Calculated properties

crystal  symmetry  case  method  remark  result
interstitial H in amorphous Ga2O3  -  charge -1, with H bonded to Ga at 1.55 Å, and 2.29 Å from the nearest O  r²SCAN  a learned potential made the glass; this method's wavenumbers just missed their lab check  highest harmonic vibrational frequency of H 1944 1/cm; H Bader charge -0.38 e
MgZnSe2  P-4m2  interstitial H, an ordered alloy  r2SCAN+rVV10  -  Bader charge on H for defect charge state q = +1 -0.09 e; Bader charge on H for defect charge state q = -1 -0.67 e
N on C's site with added H near the interface of nitrided SiO2 on the polar faces of 4H-SiC  -  1.4 Å into 4H-SiC from interface 1, Si face (0001) of 4H-SiC against nitrided SiO2  TASK  one site in one model; the same calculation in HSE06 missed its lab check  E(0/-1) − E_V in terms of the 4H-SiC valence band edge 2.94 eV
reaction Rh(acac)(CO)2* → Rh(CH3C(O)CHC(CH2)O)(CO)2* + H* on Rh(211) precovered with 1.7 acac per nm²  -  1.78 nm² cell, acac: acetylacetonate  RPBE//rev-vdW-DF2  it binds differently on the clean surface  ΔE_TS relative to the clean surface (gas-phase reference for both) 2.16 eV
bilayer of GaSe-type In2SSe (S-In-In-Se from the bottom) in AbbA AbbA stacking  -  stacking written from the bottom layer up, anion sites capitalized  LDA  not checked against measurements  energy referenced to the AbbA BccB configuration 79.01 meV per unit cell; interlayer gap Δz between the interfacial atomic planes 3.656 Å; out-of-plane potential difference (top minus bottom, in vacuum) 416.6 mV
alpha-quartz silicon dioxide  -  pair made of a C-for-O substitution and a S-for-O substitution, charge +1, spin 1/2, about C1 symmetry, nucleus: O with 2 Si at 1.60 to 1.62 Å, 2.73 Å from the atom with the most spin  HSE06  -  smallest-magnitude principal value of the ¹⁷O hyperfine tensor -18.3 MHz; intermediate-magnitude principal value of the ¹⁷O hyperfine tensor -18.5 MHz; largest-magnitude principal value of the ¹⁷O hyperfine tensor -27.8 MHz; core-polarisation term of the isotropic ¹⁷O HFCC 1.92 MHz
Mo(PF3)6 on Si-terminated tetragonal MoSi2(112) with 2.4 preadsorbed Cl atoms per nm²  -  surface cell area 1.65 nm²  optB88-vdW//rev-vdW-DF2  the same calculation in rev-vdW-DF2 missed its lab check on clean surfaces  chemisorption or physisorption energy (negative if bound) -0.89 eV; ΔE_ads relative to the clean surface (positive = weaker adsorption) -0.15 eV
initially bare amorphous HfO2, then modified (added HF: 15.1 per nm²)  -  recoil ejection of HfF3 from the surface, kick along the outward normal to the group HfF3 as a whole, which has 3 Hf-F bonds to the surface and whose Hf lies 1.54 Å below the highest atom, 1.19 nm² cell at 0 K, one trajectory after a recoil of 14.88 eV, the departing fragment being the kicked atoms with any ligands that hung on them, less any that have broken away  r2SCAN molecular dynamics  may be off, as the trajectory didn't conserve energy well; a learned potential made the glass  height gained by the departing fragment at t = 131.8 fs 3.53 Å; height gained by the departing fragment at t = 154.3 fs 4.02 Å; height gained by the departing fragment at t = 178.3 fs 4.52 Å; height gained by the departing fragment at t = 200.8 fs 5.00 Å
4H-SiC  P63mc  Re on C's site, 4H polytype, quasi-cubic (k) C site, charge +3, Re relaxed off the site, no free-carrier scattering, 1e20 defects/cm³  PBEsol (partly with r2SCAN force constants) + T-matrix and Boltzmann transport  the same calculation in r2SCAN missed its lab check on dopants that give free carriers; from a small supercell, whose images affect the defect strongly  average phonon-defect relaxation rate 1/τ at 2 THz, mass mismatch only 5.4 ns⁻¹; average phonon-defect relaxation rate 1/τ at 3 THz, mass mismatch only 79 ns⁻¹; average phonon-defect relaxation rate 1/τ at 4 THz, mass mismatch only 790 ns⁻¹; average phonon-defect relaxation rate 1/τ at 6 THz, mass mismatch only 120 ns⁻¹; average phonon-defect relaxation rate 1/τ at 8 THz, mass mismatch only 60 ns⁻¹; average phonon-defect relaxation rate 1/τ at 12 THz, mass mismatch only 87 ns⁻¹
CH on θ-CuAl2(101), Al/Cu termination  -  -  RPBE//rev-vdW-DF2  the same calculation in rev-vdW-DF2 missed its lab check  ΔE_form (ref. CH4(g) and H2(g)) 2.06 eV
α-PbO2-type TiO2 with 3 Ta for Ti and 1 Li for Ti in 16 formula units  -  lowest arrangement found, stress-free, space group C2  r2SCAN+rVV10  not checked against measurements; the α-PbO2-type cell's phonons weren't tested  average length of the bonds to titanium 1.938 Å; ECN of Ti 5.4; average length of the bonds to tantalum 1.968 Å; ECN of Ta 5.7; average length of the bonds to lithium 2.065 Å; ECN of Li 5.6
ReAl6  Cmcm  0.2 at% Re above stoichiometry  r2SCAN + dilute-defect thermodynamics  this method missed its lab check on diffusion in compounds; a lower path may exist; may depend on the cell's size  effective E_a of diffusion by the divacancy mechanism at 300 °C, a direction, sum of formation and migration energies 6.95 eV
amorphous oxide with a metal composition of In:Ga:Zn = 3:1:2  -  O atom (bonded to 4 In; 2.36 Å from the defect) at interstitial H (charge +1; as a hydroxyl; nearest metals Ga at 2.3 Å, In at 2.7 Å, In at 2.7 Å, In at 2.9 Å and In at 2.9 Å)  r²SCAN  such values missed their lab check; a learned potential made the glass; includes a lasting rearrangement of the glass  NQCC C_Q for ¹⁷O -2.91 MHz; η_Q 0.59
rock salt magnesia  -  vacancy on the Mg sublattice, μ_tot(q = +2) = 4 μB, μ_tot(q = +1) = 3 μB  HSE06  the spin is unsure; the carrier changes its orbital on the way; from an extrapolated curve; such barriers missed their lab check, and real ones can be far lower  Marcus barrier for hole capture in charge state +1 0.21 eV
Si on Ga's site with added H near the interface of Si3N4 on the polar faces of GaN  -  0.8 Å inside GaN from interface 1, Si3N4/GaN on the (0001) Ga face  HSE06  one site in one model; a metastable level; this method missed its lab check  ε(+1/0) − E_VBM, GaN 1.52 eV
borophosphosilicate glass with three B and two P to 14 Si (modelled as Si28B6P4O75)  -  reaction Si-O + H2S → Si-SH + H-O of one molecule with one Si-O bond, at one 1.61 Å bond picked as typical, with the attacked Si bonded to 4 O, and the leaving O to 2 Si at an angle of 150° to the bond  rev-vdW-DF2 on r2SCAN+rVV10 geometries  the same calculation in r2SCAN+rVV10 missed its lab check on reaction energies; the glass is a bond-switching model  ΔE_r with respect to the isolated gas molecule and the empty glass host (exothermic if < 0) 1.36 eV
gas-phase reaction between TiI4 and GeH3 yielding TiI3 and GeH3I by abstraction  -  -  ωB97M-V//ωB97X-D3(BJ)  this method missed its lab check on transition metals' reaction enthalpies  molar reaction enthalpy Δ_rH at T = 298 K -86.0 kJ mol⁻¹; Gibbs free energy of reaction at 100 °C and 1 bar -95.9 kJ mol⁻¹; Gibbs free energy of reaction at 200 °C and 1 bar -99.2 kJ mol⁻¹; Gibbs free energy of reaction at 300 °C and 1 bar -102.4 kJ mol⁻¹; Gibbs free energy of reaction at 400 °C and 1 bar -105.8 kJ mol⁻¹
reaction CuCl* → Cu* + Cl* on Al/Cu-terminated η2-CuAl(001) (axes b < c < a)  -  -  optB88-vdW//rev-vdW-DF2  this method puts whole depositions too far uphill  reaction energy relative to isolated adsorbed species, without coadsorbate interactions 0.14 eV
SiBr2 adsorbed on the ScSi (010) face terminated by scandium and silicon (c axis shortest, b axis longest)  -  -  rev-vdW-DF2  this method missed its lab check on binding energies  harmonic free energy of adsorption at 10 Pa and 200 °C -2.13 eV; harmonic free energy of adsorption at 10 Pa and 300 °C -1.88 eV; harmonic free energy of adsorption at 10 Pa and 400 °C -1.63 eV
bare (111)-oriented iridium surface  -  ordered monolayer of the alcohol C12H26O (R-OH → RO* + ½ H2, R = dodecyl), 5.24 molecules/nm², 1 per cell  BEEF-vdW on rev-vdW-DF2 geometries  not checked against measurements  work function of the bare surface 5.72 eV
substrate-free ZrO2 film with a thickness of 6 cation layers, cut parallel to the (100) plane of the polar Pca21 crystal  -  polar c axis, 2 O adsorbed as peroxide per 26 Å² cell on each surface  LDA on r2SCAN+rVV10 geometries  not checked against measurements; the bare film is only metastable  energy to add oxygen from O2 to the adsorbate-free film as peroxide, per added atom (negative if downhill) -0.086 eV
the aqueous cleavage of the Si-Si bond of Si(SiH3)F2-SiH3 (a cluster model of silicon) by OH⁻  -  no further explicit waters, etchant at 1 mol/L, associative path  DLPNO-CCSD(T)/CBS//B3LYP-D4 plus ωB97M-V/SMD solvation  this method missed its lab check; with so few waters the barrier may be far off  Gibbs free energy barrier at 25 °C (largest rise from the reactants or any preceding minimum) 32.3 kJ mol⁻¹; log10 of the per-bond transition state theory rate in s⁻¹ at 25 °C in 1 M etchant 7.1
a Ga vacancy near the interface of pseudomorphic In0.5Ga0.5As on InP(001)  -  8.1 Å into the In0.5Ga0.5As from interface 1, at a site bonded to 4 As  HSE06  one site in one model; the defect moves or rebonds away from this site  M_tot (spin) for charge state +1 0.00 μ_B; shortest As-As distance across the vacancy in charge state +1 2.48 Å
unsaturated bond on a Ge atom bonded to three O atoms, close to the interface of GeO2 on Ge(111)  -  depth 5.9 Å in a-GeO2 from interface 2, Fermi level at the Ge valence-band maximum, referenced to H2 molecules  HISS  one site in one model; not checked against measurements  formation energy of the charge state 0 defect from the hydrogen-passivated site 1.49 eV; formation energy of the charge state -1 defect from the hydrogen-passivated site 2.29 eV